DFT results

TaW<sub>4</sub>Ru (P-3m1) | MACE-MPA-0 (machine-learned potential) | lowest optical phonon frequency at Γ (imaginary shown as negative) 105.5 cm^-1